When a (11-20)-oriented surface of hexagonal Ti2NCl (P-6m2) (slab thickness = 9.0 Å) is calculated with DFT-PBE, the specific surface energy is 0.9 J/m². We ran PET-MAD-S 1.6 (machine-learned potential) on a (001) slab of Al$_3$Ru$_2$ (I4/mmm) (21.5 Å thick film) and found that its specific surface energy is 1.5 J/m². We ran PET-MAD-S 1.6 (machine-learned potential) on the (100) surface of AgCuAl2 (Imm2) (8.7 Å film) and found that its specific surface energy is 1.2 J/m². When the (110) surface of Heusler MnCo2Si (Fm-3m) (7.9 Å film) is calculated with MACE-MPA-0 (machine-learned potential), the specific surface energy is 2.0 J/m².